Within rev-vdW-DF2, the dissociation of adsorbed SiH3SiHSiH3 into adsorbed SiH3SiH and SiH3 on Si-terminated ZrSi2(021) (lattice parameters c < a < b) (remark: an earlier saddle may be higher) is found to have a transition-state Si–Si bond length for the bond being broken of 3.15 Å, an imaginary frequency of the transition state (magnitude, rigid slab) of 140 cm-1, a q_Bader(ads) at the TS of -0.48 e and a zero-point energy contribution to the forward activation barrier of -0.04 eV.
Within DD-PBE0 on HSE06 geometries, a Zn vacancy defect neighboring a W atom occupying an In lattice site in InGaZnO4 [P2/m] (Ga and Zn ordered in rows, charge +2, spin 1/2, on the In site with 6 O at a mean 2.19 Å, about C1 symmetry, nucleus: Zn with 4 O at 1.97 to 2.00 Å, 2.0 Å from the atom with the most spin) (remark: not fully relaxed) is found to have a ⁶⁷Zn quadrupolar coupling constant CQ of 10.5 MHz and a spin density integrated over the atom's Voronoi cell of 0.000 electrons.
Within optB88-vdW//rev-vdW-DF2, Mo(CH3NCH2)(N(CH3)2) adsorbed on Si-terminated hexagonal MoSi2(10-11) (remark: the same calculation in rev-vdW-DF2 missed its lab check) is found to have a formation energy (reference phases: Mo(s), CH4(g), NH3(g), H2(g)) of 2.77 eV.
Within HSE06 ΔSCF on r²SCAN+rVV10 geometries, a C atom (in a molecule with no bond to the surface; bonded to 3 H and N; one of 10 alike) of intact adsorbed Ta(NMe2)5 on OH-terminated amorphous SiO2 (4.1 OH nm⁻²) (coverage 0.69 per nm²) (remark: its lab check passed, but had no case like this; one small patch, and a learned potential made the glass; the surface is metastable, as it has a lower form; at best metastable, as a reacted form is lower) is found to have an EB(C 1s) (adsorbate-free surface E_vac = 0, calibrated to one experimental line) of 290.56 eV.
One impact of a neutral 6.8 eV Xe atom on bare (111) face of Pt (incident at 30° from the normal, on a line that passes 1.11 Å from Pt at the top and 1.77 Å from Pt at the top, slab at 0 K, depths below the host's highest atom, negative above it) was studied in r²SCAN molecular dynamics (remark: one trajectory, not a mean), where its projectile–nearest-atom separation at 1.3 fs equals 4.47 Å, its projectile–nearest-atom separation at 24 fs equals 3.89 Å, its projectile–nearest-atom separation at 44.4 fs equals 3.41 Å, its projectile–nearest-atom separation at 65 fs equals 3.01 Å, its projectile–nearest-atom separation at 86.3 fs equals 2.61 Å and its projectile–nearest-atom separation at 117.8 fs equals 2.18 Å.
an isolated system of one neutral beryllium atom and one neutral ruthenium atom (lowest electronic state found, head-on collision, by centre-of-mass energy) was studied in scalar-relativistic ωB97M-V (remark: not checked against measurements), where its r_min at 1000 eV equals 0.3546 Å and its r_min at 3000 eV equals 0.2157 Å.
AlMe2Cl adsorbed on amorphous Ta2O5 with 4.7 OH per nm² (coverage 0.79 per nm², intact) was studied in RPBE-D3//r²SCAN+rVV10 (remark: not checked against measurements; one small patch, and a learned potential made the glass; the surface is metastable, as it has a lower form), where its binding energy relative to ½ (Me2AlCl)2 in the gas phase (negative = more stable than the free molecule) equals -1.29 eV.
gaseous W(CO)3 was studied in PBE0-D3(BJ), where its total dipole moment equals 6.83 D, its ε_HOMO equals -6.44 eV, its calculated energy difference between the LUMO and the HOMO equals 3.53 eV, its ZPE correction to the electronic energy equals 67.0 kJ mol⁻¹, its S°(298 K) equals 353 J/(mol K) and its strongest infrared absorption peak, harmonic wavenumber equals 1978 cm-1.
the reaction MoF6(g) + SiH2I2(g) → Mo(s) + SiF4(g) + 2 HF(g) + 2 I(g) was studied in RPBE//rev-vdW-DF2 (remark: this method missed its lab check, putting depositions too far uphill), where its ΔE_elec of reaction equals -0.20 eV, its thermodynamic driving force as ΔG of reaction at 200 °C, each gas at 1 bar equals -1.72 eV, its thermodynamic driving force as ΔG of reaction at 300 °C, each gas at 1 bar equals -2.06 eV and its thermodynamic driving force as ΔG of reaction at 400 °C, each gas at 1 bar equals -2.40 eV.
Within PBE0-D3(BJ)/SMD//B3LYP-D4, the aqueous reaction H2O + H15FOSi10 (SMILES O[Si]1(F)[SiH]2[SiH2][SiH]3[SiH2][SiH]([SiH2]2)[SiH2][SiH]1[SiH2]3) → H17FO2Si10 (SMILES O[Si](O)(F)[SiH]1[SiH2][SiH]2[SiH2][SiH2][SiH2][SiH]([SiH2]2)[SiH2]1) (undissociated molecules at 1 mol/L in pure water, no explicit solvent) (remark: checked against only a few measurements) is found to have a Gibbs free energy of reaction at 25 °C of -57.9 kJ mol⁻¹.
Within PBE0-D3(BJ), the gas-phase reaction AlH2(iBu) → AlH2 + iBu is found to have an initial-state Al-C bond length for the ligand that is lost of 1.962 Å, a total Wiberg-Mayer bond index to the leaving ligand of 0.85, a relaxed force constant of the breaking bond of 218 N/m, a net charge on the dissociating ligand in the undissociated reactant from Bader analysis of -0.74 e and an electronic bond dissociation energy without fragment relaxation of 363 kJ mol⁻¹.
Cl migration by the interstitial mechanism in Mo3Al [Pm-3n] (under 1 bar each of HCl and H2, as if the solution stayed dilute and no compound formed) was studied in r²SCAN+rVV10 + harmonic transition-state theory on rescaled r²SCAN geometries and vibrations (remark: not checked against measurements), where its common logarithm of the permeability coefficient in atoms per metre per second at 100 °C equals -85.4, its common logarithm of the permeability coefficient in atoms per metre per second at 400 °C equals -39.7 and its common logarithm of the permeability coefficient in atoms per metre per second at 800 °C equals -18.5.
Within harmonic transition-state theory on optB88-vdW//rev-vdW-DF2, the loss of one O atom from adsorbed CH2CO to the Ru(10-15) surface, leaving CH2C* and O* (remark: the same calculation in rev-vdW-DF2 missed its lab check on barriers) is found to have a log10 of the forward rate coefficient in s⁻¹ at 200 °C of 8.9, a log10 of the forward rate coefficient in s⁻¹ at 300 °C of 9.7, a log10 of the forward rate coefficient in s⁻¹ at 400 °C of 10.2, a log10(k_rev/s⁻¹) at 300 °C, per site at unit coverages of -0.7 and a common logarithm of the reaction probability per molecule striking the surface from the gas at 300 °C of 0.0.
Within ωB97M-V/SMD//B3LYP-D4 with no outer waters, InCl3(OH)(H2O)2⁻ (aq) (distorted octahedral, singlet) is found to have a lowest In–Cl bond order (Wiberg) of 0.59, a max Wiberg BO for In–Cl bonds of 0.60, a WBI(In–OH) of 0.50, a lowest In–OH2 Wiberg bond index of 0.19 and a largest Wiberg index between indium and any aqua ligand of 0.20.
vacant O site in amorphous In–Ga–Zn oxide (In:Ga:Zn = 1:2:1) (171-atom sample no. 6, Fermi level at the conduction band minimum, against ½O2) was studied in HISS (remark: a learned potential made the glass; not checked against measurements), where its formation energy at the most stable site in charge state +2 equals 3.68 eV and its formation energy at the most stable site in charge state 0 equals 2.82 eV.
Zn/Si co-substituted wurtzite Al0.67Sc0.33N with cation-site fractions of 2.08% Zn and 2.08% Si (stress-free, one quasi-random Al30Sc16SiZnN48 cell) was studied in r²SCAN+rVV10, where its effective coordination number (ECN) of Si equals 4.0, its average length of bonds to Si equals 1.791 Å, its effective coordination number (ECN) of N equals 3.8 and its average length of bonds to N equals 1.942 Å.